We ran r²SCAN+rVV10//rev-vdW-DF2 on AlH(CH3)Cl(ads) → AlHCl(ads) + CH3(ads) on Al/Cu-terminated θ CuAl2(101) (remark: this method puts whole depositions too far uphill) and found that its ΔE_rxn (species adsorbed separately) is 0.04 eV. When an O atom (bonded to 2 Ga and 1 Zn; 3.31 Å from the defect) at interstitial H (charge -1; as a hydroxyl; nearest metals Ga at 2.5 Å, Zn at 2.7 Å, In at 2.7 Å, Ga at 3.0 Å and In at 3.0 Å) in amorphous indium gallium zinc oxide with an atomic ratio of In:Ga:Zn = 1:4:1 is calculated with r2SCAN (remark: such values missed their lab check; a learned potential made the glass; it may ionize in a larger cell; metals trap two of the electrons, and in HSE06 such forms are almost never as stable as charge +1; includes a lasting rearrangement of the glass), the NQCC C_Q for ¹⁷O is 3.94 MHz and the electric-field-gradient (EFG) asymmetry η is 0.69. We ran r²SCAN-D4//ωB97X-D3(BJ) on the reactant complex of the gas-phase reaction Ru(C2H5)Cp(CO)2 + Si(OH)(OSiH3)3 → Ru(OSi(OSiH3)3)Cp(CO)2 + C2H6 (singlet; second reactant: a molecular model of a lone silanol; surface modeled: silica) (remark: not checked against measurements) and found that its enthalpy minus the summed enthalpies of the isolated reactants, all at 298 K is -27.3 kJ/mol. When an O atom (bonded to 1 Si at 1.62 Å and 1 As at 1.90 Å with an angle of 119°; bonded to the added As; 0.8 Å into the amorphous Si3N4 from the interface) at a Si dangling bond (backed by two N and one O) with As in place of the Si (charge -2; at the interface) in a stack of Si3N4 with an overlayer of SiO2 is calculated with PBEsol ΔSCF on HSE06 geometries (remark: atoms' shifts narrowly missed their lab check; one small model of the interface), the ΔBE (O 1s, same atom, with defect minus without) is -2.47 eV, the initial-state part of the defect-induced O 1s BE shift (same atom, with vs. without the defect) is -1.85 eV and the final-state contribution to the O 1s core-level shift relative to the same atom without the defect is -0.62 eV. When the reaction Cr(C2H4)(CO)4(g) → Cr(C2H4)(CO)3(g) + CO(g) is calculated with B2GP-PLYP-D3(BJ)//ωB97X-D3(BJ) (remark: not checked against measurements), the dissociation energy at 0 K is 1.92 eV. When the β-Si3N4(0001) surface bearing 6.0 OH and 6.0 NH per nm², with 1.3 HCl per nm² adsorbed (surface area of 1.50 nm² per cell) is calculated with r²SCAN+rVV10 (remark: a rebuilt layer, which a real surface needn't reach; the starting surface has a lower form), the ΔE_vac vs. the unmodified surface (referenced to the potential deep in the slab) is 0.03 eV. When GeTe (R3m, no. 160) (polar rhombohedral phase, resolved shear on (10-11) in [-12-10], other stresses zero) is calculated with r2SCAN (remark: this method missed its lab check; the functionals may not fail in the same way), the ratio of ideal shear strength to shear modulus is 0.053. When P21/c HfO2 with 6.25% of the cations replaced by Al and 3.12% by Mo (fully relaxed, single Hf29Al2MoO64 SQS) is calculated with r2SCAN (remark: not checked against measurements), the total energy difference with respect to the polar Pca2_1 polymorph is -56.2 meV per formula unit. When the reaction Al-N + CH3OH → Al-OCH3 + H-N of one molecule with one Al-N bond in amorphous AlN network (at one 1.9 Å bond picked for a low transition state, with the attacked Al bonded to 4 N, and the leaving N to 5 Al at angles of 85°, 96°, 104° and 133° to the bond, in the product) is calculated with r²SCAN+rVV10 (remark: a learned potential made the glass; other bonds change too; the attacked bond doesn't fully break), the distance between the attacked Al and the leaving N is 2.11 Å, the Al–O_mol distance at the attacked Al is 2.23 Å, the distance between the attacking molecule's oxygen and the transferring hydrogen is 1.49 Å and the internuclear distance r from the migrating H to the leaving-group N is 1.07 Å. When the reaction Ir(C2H4)2(acac)* → Ir(CH3C(O)CC(CH3)O)(C2H4)2* + H* on Ir(211) precovered with 2.2 Si per nm² (1.82 nm² cell, acac: acetylacetonate) is calculated with r²SCAN+rVV10//rev-vdW-DF2 (remark: the same calculation in rev-vdW-DF2 missed its lab check on clean surfaces' barriers; an adsorbed state may be short-lived), the energy barrier for the surface reaction from the adsorbed initial state is 0.54 eV. When an O atom (bonded to 3 Ga; 2.82 Å from the defect) at an O vacancy holding one H (charge -1; as H on metal; the missing O was bonded to 3 Ga; nearest metals Ga at 1.6 Å, In at 2.2 Å, Ga at 2.3 Å, Ga at 2.9 Å and Ga at 3.4 Å) in amorphous In-Ga oxide (In:Ga = 1:2) is calculated with r2SCAN (remark: not checked against measurements; a learned potential made the glass; metals trap two of the electrons, and in HSE06 such forms are almost never as stable as charge +1; without the cell's charged background, about 0.2 eV higher per unit of positive charge; with the core hole its sign may differ), the O 1s XPS binding energy shift (initial-state approximation) referenced to the mean of all O sites in the defect-free film is 0.29 eV and the initial-state oxygen 1s core-electron binding energy minus that of the same atom without the defect is 0.11 eV. We ran LAK on r²SCAN geometries on an O atom (bonded to 4 In; 2.86 Å from the defect) at an O vacancy (charge 0; the missing O was bonded to 3 In and 1 Ga; nearest metals In at 1.5 Å, In at 2.4 Å, Ga at 2.5 Å, In at 2.6 Å and In at 2.8 Å) in In-Ga-O in the amorphous phase (In:Ga at. ratio 3:1) (remark: such values missed their lab check; a learned potential made the glass; it may ionize in a larger cell; includes a lasting rearrangement of the glass) and found that its NQCC C_Q for ¹⁷O is 2.80 MHz. We ran B3LYP-D4/C-PCM with no outer waters on aqueous [Au(C2H4NO2)(OH)(H2O)]⁺ (square planar, singlet, ligand bound by 1 amine N and 1 carboxyl O; ligand, in any protonation state: glycinate) and found that its highest normal-mode frequency (harmonic) is 3748 cm⁻¹. We ran DD-RSH-CAM on interstitial Pd in ScAl7N8 (Cm) (an ordered alloy) (remark: a lower state may be missing; not converged with the cell's size; less sure for a partly filled d or f shell; this method missed its lab check) and found that its ε(0/+1) − Ev is 2.29 eV and its Ec − ε(0/+1) is 3.72 eV. We ran r²SCAN+rVV10 on polar Pca2₁ HfO2 containing Er on 6.25% of cation sites together with compensating O-site vacancies on 1.56% of O sites (polar-phase (001) in-plane lattice, ε∥ = +2%, this phase in its lowest-energy epitaxial orientation, single quasirandom Hf30Er2O63 supercell) and found that its cell volume divided by the number of cation sites is 34.15 Å³ and its average biaxial film stress σf (compressive negative) is 5.9 GPa. We ran r²SCAN ΔSCF on HSE06 geometries on a Hf atom (bonded to 5 O at 2.09 to 2.49 Å and 2 N at 2.18 to 2.19 Å; 0.1 Å into the amorphous SiO2 from the SiO2/HfO2 interface nearest the channel's upper face) in a stack of HfO2/nitrided SiO2 on Si(001) (remark: atoms' shifts narrowly missed their lab check; one small model of the interface; a final state kept from drawing electrons into an empty level; the frozen core made Hf's shifts 21% too large in test molecules; includes this model's interface dipole) and found that its Hf 4f binding energy shift relative to the average inside the amorphous HfO2 is 0.38 eV. We ran r2SCAN on the F-43m GaSb host with silicon incorporated at 3.12% of the antimony lattice positions (5.5×10²⁰ cm⁻³) (ordered neutral dopants, undoped-host lattice (r2SCAN+rVV10), site sym. -43m) (remark: not checked against measurements) and found that its average first-shell distance around silicon is 2.424 Å, its displacement of the Si atom from its ideal lattice site is 0.00 Å and its mean bond distance between the atom to be replaced and its first neighbours in the perfect host crystal is 2.643 Å. We ran r²SCAN on HSE06 geometries on Ca on Al's site next to Si on Al's site in alpha-Al2O3 (R-3c) (charge +1, spin 1/2, about C1 symmetry, nucleus: O with 4 Al at 1.87 to 2.18 Å and 1 O at 2.12 Å, with the most spin) and found that its ¹⁷O nuclear quadrupole coupling e²Qq/h is -7.43 MHz and its atomic spin population (Voronoi partitioning) is 0.451 electrons. When a single Rh adatom at an A step (with a square microfacet) of Hf(0001) is calculated with transition-state theory on r²SCAN+rVV10 with PBEsol's prefactor (remark: this method missed its lab check on barriers; the slab's magnetism may be an artefact), the single-path hop rate of a step-attached adatom along the step foot at 25 °C is 0.063 s⁻¹, the single-path hop rate of a step-attached adatom along the step foot at 100 °C is 36 s⁻¹, the single-path hop rate of a step-attached adatom along the step foot at 250 °C is 50000 s⁻¹ and the single-path hop rate of a step-attached adatom along the step foot at 400 °C is 2.8e+06 s⁻¹. We ran HSE06 on Cu(Si) in ZrSiO4 (I4_1/amd, no. 141) (remark: less sure for a partly filled d or f shell; the host's gap may be too narrow; this method missed its lab check) and found that its ε(0/+1) − Ev is 0.50 eV, its Ec − ε(0/+1) is 5.96 eV, its ε(-1/0) − Ev is 1.16 eV, its Ec − ε(-1/0) is 5.30 eV, its ε(-2/-1) − Ev is 2.60 eV and its Ec − ε(-2/-1) is 3.86 eV. We ran binary-encounter-Bethe (BEB) theory on G0W0 levels//ωB97X-D3(BJ) on gaseous Zr(SH) (name: (sulfanyl)zirconium) (remark: not checked against measurements; a ground state's spin is unsure) and found that its peak electron-impact TICS is 12.2 Å² and its electron energy at the ionization cross section maximum is 51 eV. We ran RPBE on rescaled r²SCAN geometries on a freestanding [110]-oriented nanowire, 1.07 nm in diameter, of AuAl2 (Fm-3m, no. 225) (21 atoms/cell, cell formula Al14Au7) (remark: this method missed its lab check on elements' work functions; partly reconstructed from the ideal cut) and found that its Φ is 4.12 eV. We ran rev-vdW-DF2 on C on Te's site beside a vacancy of Te across the layer in free-standing monolayer 2H-MoTe2 (remark: such values missed their lab check) and found that its ε(0/+1) − Ev is -0.21 eV, its Ec − ε(0/+1) is 1.32 eV, its (+1/0) charge transition level relative to the vacuum level is -5.29 eV, its ε(-1/0) − Ev is 1.06 eV, its Ec − ε(-1/0) is 0.04 eV and its (0/-1) charge transition level relative to the vacuum level is -4.02 eV. When the water-phase oxidation of Si-Si in the silicon model cluster SiH(SiH3)F-SiH3 by peroxyacetic acid with HF (multi-step oxidation pathway, 3 extra explicit waters, 1 mol L⁻¹ pre-associated etchant) is calculated with PBE0-D3(BJ)/SMD//B3LYP-D4 (remark: this method missed its lab check), the activation free energy at 25 °C (largest rise from the reactants or any earlier minimum) is 67.5 kJ/mol and the common logarithm of the transition-state theory (TST) rate per bond per second with 1 molar pre-associated etchant at 25 °C is 1.0.